- chalcopyrite copper aluminum sulfide: the RPA on the bulk modulus (on r²SCAN's orbitals) bulk modulus in the random-phase approximation 81 GPa [measured: bulk modulus = 94 GPa (chalcopyrite)]
- rhombohedral ordered Hf0.8Ti0.2N (space group R-3m): the RPA on the bulk modulus (on r²SCAN's orbitals) bulk modulus in the random-phase approximation 276 GPa
- NiCu15 (space group P-6m2): the RPA on the bulk modulus (on r²SCAN's orbitals) bulk modulus in the random-phase approximation 145 GPa
- zinc-blende BeSe (space group F-43m): the RPA on the bulk modulus (on r²SCAN's orbitals) bulk modulus in the random-phase approximation 82 GPa [measured: bulk modulus = 92.2 GPa]